Computed values

We ran TM on D022 VNi3 [I4/mmm] (+1.5% biaxial strain in the (001) plane, other dimensions held) and found that its mean density of states in a window of roughly ±0.2 eV centred on EF is 0.660 states/eV per atom, its average Fermi velocity is 2.696 10⁵ m/s, its strain-induced change in total energy is 8.055 meV per atom and its mean in-plane normal stress in the tension-positive convention is 7.816 GPa. When As3 B5 N2 [R3m] is calculated with r2SCAN+SOC, the mean density of states in a window of roughly ±0.2 eV centred on EF is 0.015 states/eV per atom. We ran LDA on Ti5Pd [Cmmm] (+2% uniaxial strain along [100]) and found that its mean density of states in a window of roughly ±0.2 eV centred on EF is 1.489 states/eV per atom. We ran SCAN on Pd2 W1 [I4/mmm] and found that its mean density of states in a window of roughly ±0.2 eV centred on EF is 0.617 states/eV per atom and its average Fermi velocity is 2.000 10⁵ m/s. When Hf1 Re1 Se2 Te2 [P-6m2] is calculated with rVV10, the mean density of states in a window of roughly ±0.2 eV centred on EF is 0.579 states/eV per atom. We ran PBEsol on Zr2VAl3 [R-3m] and found that its mean density of states in a window of roughly ±0.2 eV centred on EF is 1.010 states/eV per atom, its spin polarization around the Fermi energy is -2.03 % and its largest single-site spin moment (m_max) is 0.150 Bohr magnetons. When Al1 In3 Se6 [R3] (-1.5% equibiaxial strain in (0001)) is calculated with LDA, the mean density of states in a window of roughly ±0.2 eV centred on EF is 0.112 states/eV per atom. When Al2 Co1 Ru1 [Cmmm] is calculated with r²SCAN, the mean density of states in a window of roughly ±0.2 eV centred on EF is 0.520 states/eV per atom. We ran r²SCAN on MgScIrNi [F-43m] and found that its mean density of states in a window of roughly ±0.2 eV centred on EF is 0.358 states/eV per atom, its average Fermi velocity is 4.338 10⁵ m/s, its Hill-averaged shear modulus GH is 52.36 GPa, its VRH Young's modulus is 139.4 GPa, its second-order elastic constant C11 is 175.9 GPa and its second-order elastic constant C12 is 118.2 GPa. We ran PBEsol on SrCaIr4Ge4 [Cmmm] (+1.5% biaxial strain in the (001) plane, other dimensions held) and found that its mean density of states in a window of roughly ±0.2 eV centred on EF is 0.274 states/eV per atom, its strain-induced change in total energy is 7.032 meV per atom and its mean in-plane normal stress in the tension-positive convention is 3.981 GPa. We ran SOGGA on Mg1 Pd6 Sr1 [P4/mmm] and found that its mean density of states in a window of roughly ±0.2 eV centred on EF is 0.943 states/eV per atom. We ran PBEsol on antiperovskite Sc3InN [Pm-3m] (-3% uniaxial strain along [111]) and found that its mean density of states in a window of roughly ±0.2 eV centred on EF is 0.449 states/eV per atom, its strain-induced change in total energy is 10.63 meV per atom and its longitudinal stress in uniaxial tension (+) or compression (−) is -6.707 GPa.